We ran HSE06 ΔSCF on r2SCAN+rVV10 geometries on a surface O atom (bonded to 3 Hf, and to Si of the adsorbate; 0.5 Å below the adsorbate-free surface's top heavy atom) beside intact adsorbed SiH2(NHtBu)2 on bare m-HfO2(-111) surface (areal coverage of 0.76 per square nanometer) (remark: its lab check passed, but had no case like this; at best metastable, as a reacted form is lower) and found that its O 1s binding energy (referenced to the vacuum level of the adsorbate-free surface, calibrated to one measured line) is 536.26 eV and its XPS chemical shift of O 1s from the substrate component is 0.78 eV.